According to HISS, nitrogen vacancy near the Si₂N₂O/Si(001) interface (3-coordinated site (all Si) in amorphous Si₂N₂O, 1.4 Å away from interface 1) (remark: one site in one model; one charge is only metastable; includes a wider rearrangement of the stack; the same calculation in HSE06 missed its lab check) has a transition level above valence band of Si (+1/-1) of 1.62 eV. According to r2SCAN+rVV10 on rescaled rev-vdW-DF2 geometries, a layer of atomic F on the Al/Ir-terminated IrAl(110) surface (5.9 F atoms/nm²) (remark: the same calculation in rev-vdW-DF2 missed its lab check on pure metals) has a mean adsorption energy per F atom (F taken from gaseous HF minus ½ H2, negative if exothermic) of -0.89 eV. According to rev-vdW-DF2, the decomposition of surface-bound HCOOH to surface-bound COOH and H on Ir(111) with 3.9 coadsorbed CO per nm² (cell cross-section 1.03 nm^2) has a C-H distance in the transition state (breaking bond) of 1.19 Å, a magnitude of the transition state's imaginary frequency (rigid slab) of 249 cm-1, a net Bader charge on the adsorbate in the transition state of -0.11 e and a zero-point correction to the forward barrier of -0.08 eV. According to PBEsol + non-self-consistent spin-orbit coupling on rescaled r2SCAN geometries, a freestanding [100]-oriented nanowire, 0.93 nm in diameter, of dimolybdenum nitride (I4₁/amd, No. 141) (24 atoms per unit cell, composition Mo₁₆N₈) has a density of states at the Fermi level of 0.574 states/(eV atom). At the r2SCAN+rVV10 level, the reaction O-H* + SiH2Cl2 → O-SiH2Cl* + HCl (first ligand exchange) on hydroxylated anatase TiO₂(001) with 4.7 terminal OH/nm² (periodic surface cell, 1.28 nm²) (remark: other bonds change too) shows a zero-point correction to the reaction energy (from the separated reactants to the separated products) of -0.08 eV. According to LC-ωPBE-D3(BJ)/SMD//B3LYP-D4, the aqueous cleavage of the Si-H bond of SiH₃-H by OH⁻ with N(CH₃)₄⁺ (associative mechanism, 3 additional explicit waters, preformed etchant complex at 1 mol/L) (remark: this method missed its lab check; no saddle was found, so a constrained structure stands in for it) has a Gibbs energy of the second transition state relative to the separated reactants (Si-H breaks, 25 °C) of 48.9 kJ/mol. According to HSE06 + transition-state theory with r2SCAN prefactors, interstitial H in amorphous Ga-Zn oxide (Ga:Zn = 2:1) (168-atom sample no. 7) (remark: a learned potential made the glass; the activation energy is too high, to judge by measurements) has an activation energy of the defect's diffusivity (charge +1, 100 to 400 °C) of 0.95 eV and a log10 of the diffusivity's Arrhenius prefactor in cm²/s (charge +1, 100 to 400 °C) of -2.7. According to HSE06 on r2SCAN geometries, an O atom (bonded to 4 Zn; 3.27 Å from the defect) at an O vacancy with one H 3.5 Å away (charge -1; as H on metal; the missing O was bonded to 1 In and 3 Zn; the metals nearest to the vacant site are In at 1.6 Å, Zn at 1.9 Å, Zn at 2.6 Å, Zn at 2.6 Å and Zn at 3.0 Å) in amorphous In-Zn mixed oxide with a molar In-to-Zn ratio of 1:5 (remark: such values missed their lab check; a learned potential made the glass; metals trap two of the electrons, and in HSE06 such forms are almost never as stable as charge +1; includes a lasting rearrangement of the glass) has a quadrupole coupling C_Q of ¹⁷O of 3.16 MHz. According to ωB97M-V/SMD//B3LYP-D4, the first intermediate in the aqueous cleavage of the Si-N bond of Si(CH3)2(NH2)-NHSiH3 (a cluster model of SiCN) by H3PO4 with H3O⁺ (3 further explicit waters, etchant at 1 mol/L, its parts already together, associative path; at this point: adduct) has a Si-N Wiberg bond order (bond to the leaving group) of 0.77, an intrinsic atomic orbital charge on the central Si of 1.57 e, an intrinsic atomic orbital charge on the leaving N of -1.14 e and a Si-O Wiberg bond order (new bond) of 0.37. According to DD-r2SCAN, a defect pair of a Zn vacancy and a substitutional Ag impurity at the Zn site (V_Zn–Ag_Zn) in B4 zinc oxide (spin-polarized, total moment 1 μB at charge state -2 and 0 μB at charge state -3) (remark: the pair isn't bound at some charges; such barriers missed their lab check, and real ones can be far lower) has a classical capture barrier from the configuration-coordinate curves (electron capture at charge -2) of 0.06 eV and a Marcus capture barrier (electron capture at charge -2) of 0.05 eV. At the r²SCAN level, a Zn atom (bonded to 4 O; 3.56 Å from the defect) at an O vacancy with one H 2.9 Å away (charge -1; as H on metal; the missing O was bonded to 4 Zn; the metals nearest to the vacant site are Zn at 1.1 Å, Zn at 1.6 Å, Zn at 2.2 Å, Zn at 3.2 Å and Zn at 3.3 Å) in amorphous multicomponent oxide with In, Ga and Zn cations in a mole ratio of 1:1:4 (remark: such values missed their lab check; a learned potential made the glass; metals trap two of the electrons, and in HSE06 such forms are almost never as stable as charge +1; includes a lasting rearrangement of the glass; the sign means little, as η is near 1) shows a quadrupole coupling C_Q of ⁶⁷Zn of -13.2 MHz and a field-gradient asymmetry η of 0.97. According to r²SCAN, cleavage on the (11-20) plane of Zn (P63/mmc) (cut between atomic planes 1.30 Å apart) has a rigid separation energy (at a rigid opening of 1.05 Å) of 1.413 J/m², a rigid separation energy (at a rigid opening of 1.4 Å) of 1.792 J/m², a rigid separation energy (at a rigid opening of 1.9 Å) of 2.148 J/m², a rigid separation energy (at a rigid opening of 2.6 Å) of 2.415 J/m², a rigid separation energy (at a rigid opening of 3.6 Å) of 2.574 J/m² and a rigid separation energy (rigidly separated, far apart) of 2.627 J/m². According to GGA-PBEsol, an ordered alloy with In substituting for 1 of 16 Ge atoms in germanium (Fd3̄m, No. 227) (neutral Ge₁₅In supercell, space group F4̄3m, (111)[112̄] shear, all other stress components relaxed) has a true shear stress (at 21% shear strain) of 4.12 GPa, a true shear stress (at 24.5% shear strain) of 4.13 GPa and a true shear stress (at 28% shear strain) of 3.98 GPa. According to RPBE on rescaled r2SCAN geometries, a suspended (112̄0)-oriented film, 0.68 nm in thickness, of ruthenium (P6₃/mmc, No. 194) (slab of 5 atomic layers, ordered Cl adlayer (5 atoms/nm²) on the top surface, 300 K, transport along [11̄00]) (remark: not checked against measurements; functionals differ widely on its moments) has a ballistic conductance per width (Fermi level shifted by -0.2 eV) of 5.75 G₀/nm, a ballistic conductance per width (Fermi level shifted by -0.1 eV) of 6.01 G₀/nm, a ballistic conductance per width (Fermi level shifted by +0.1 eV) of 5.77 G₀/nm and a ballistic conductance per width (Fermi level shifted by +0.2 eV) of 5.66 G₀/nm. According to ωB97M-V/C-PCM//B3LYP-D4 with no outer waters, the aqueous equilibrium [Ge(C2O4)(OH)3(H2O)]⁻ + C2H2O4 ⇌ [Ge(C2O4)2(OH)(H2O)]⁻ + 2 H2O (ligand, in any protonation state: oxalate) (remark: not checked against measurements, and ωB97M-V/SMD's mean absolute error on binding constants is 9.3 log units) has a log10 of the equilibrium constant at 25 °C of 8.8. According to rev-vdW-DF2, the band of the O-H stretch of hydrogen-bonded OH bonded to Hf (one mode per cell) at the reacting site after the step O-Hf(C5H5)2Cl* + H2O → O-Hf(C5H5)2(OH)* + HCl (earlier: HfCp2Cl2 binds at O-H and loses Cl as HCl) on α-cristobalite SiO2(101) with 4.9 single silanols per nm² (1.6 nm² cell) (remark: the product may have lower forms) has a mean length of the stretching bonds of 0.978 Å. At the HSE level, (Y, Mo)-codoped t-ZrO₂ (P42/nmc) with dopants on 6.25% and 3.12% of cation sites, respectively (stress-free, Zr₂₉Y₂MoO₆₄ SQS supercell, one configuration) (remark: not checked against measurements) shows a calculated band gap (counting any defect levels) of 4.03 eV. According to r²SCAN, TiAl (P4/mmm) (L10 structure, in biaxial tension in (110), equal strains in the plane, free along its normal) (remark: past the first instability in r2SCAN) has a volume change (at 6% biaxial strain) of 8.6 %, a volume change (at 8% biaxial strain) of 11.8 %, a volume change (at 10% biaxial strain) of 15.1 %, a volume change (at 12% biaxial strain) of 18.6 %, a volume change (at 14% biaxial strain) of 22.0 % and a volume change (at 16% biaxial strain) of 25.4 %. According to HSE06 on r2SCAN geometries, an O atom (bonded to 1 In and 3 Zn; 3.87 Å from the defect) at an O vacancy with one H 2.4 Å away (charge -1; as H on metal; the missing O was bonded to 1 In and 3 Zn; the metals nearest to the vacant site are In at 1.7 Å, Zn at 1.8 Å, Zn at 2.0 Å, Zn at 2.3 Å and In at 3.3 Å) in amorphous In-Zn oxide (In:Zn = 1:3) (remark: such values missed their lab check; a learned potential made the glass; it may ionize in a larger cell; metals trap two of the electrons, and in HSE06 such forms are almost never as stable as charge +1; the sign means little, as η is near 1) has a quadrupole coupling C_Q of ¹⁷O of 2.17 MHz. According to r2SCAN+rVV10 with HSE06 band edges, Au in an interstitial position (Auᵢ) in Bi₃SbTe₆ (R3̄m, No. 166) (ordered alloy, chemical potentials referenced to the elemental phases) (remark: a lower state may be missing; not checked against measurements) has a formation energy with Fermi level in mid gap of 0.86 eV and a most stable charge with Fermi level in mid gap of 1 e. At the ωB97M-V//ωB97X-D3(BJ) level, the entrance-channel complex of the gas-phase MoF₅ + HCOOH → Mo(HCOO)F₄ + HF protolysis (total electron spin 1/2) (remark: not checked against measurements) shows an enthalpy at 298 K relative to the separated reactants of -114.3 kJ/mol. At the r²SCAN level, a suspended (0001)-oriented film, 1.3 nm in thickness, of tantalum nitride (P6̄m2, No. 187) (conduction along [112̄0] at 300 K, ordered array of 6.7 fluorine adatoms per nm² on the upper face of 9 atomic layers ending in tantalum on both sides) (remark: not checked against measurements; a slightly lower magnetic state may exist) shows a ballistic conductance per width (Fermi level shifted by -0.2 eV) of 6.95 G₀/nm, a ballistic conductance per width (Fermi level shifted by -0.1 eV) of 5.96 G₀/nm, a ballistic conductance per width (Fermi level shifted by +0.1 eV) of 4.41 G₀/nm and a ballistic conductance per width (Fermi level shifted by +0.2 eV) of 3.66 G₀/nm. At the r2SCAN+rVV10//rev-vdW-DF2 level, CuI(ads) → Cu(ads) + I(ads) on Al-terminated θ-CuAl₂(001) with 6.2 co-adsorbed C₂H₅ per nm² present beforehand (cell cross-section 1.46 nm^2) (remark: the same calculation in rev-vdW-DF2 missed its lab check on clean surfaces' barriers; the surface itself rearranges; the layer rearranges into a lower form than its reference; an adsorbed atom has sunk below the surface; the layer has a lower arrangement that the search missed; the barrier may be too high, as the path starts above the reactants' lowest state; the saddle has no imaginary mode on a rigid slab) shows a reverse activation barrier from the separately adsorbed products of 0.93 eV. According to r²SCAN, an O atom (bonded to 2 In and 1 Ga; to 3 In and 1 Ga without the defect; 2.55 Å from the defect) at an O vacancy (charge +2; the missing O was bonded to 3 In and 1 Ga; nearest metals In at 2.3 Å, In at 2.3 Å, Ga at 2.5 Å, In at 2.9 Å and Ga at 3.6 Å) in amorphous In-Ga mixed oxide with a molar In-to-Ga ratio of 1:2 (remark: such values missed their lab check; a learned potential made the glass; includes a lasting rearrangement of the glass) has a quadrupole coupling C_Q of ¹⁷O of 5.91 MHz and a field-gradient asymmetry η of 0.19.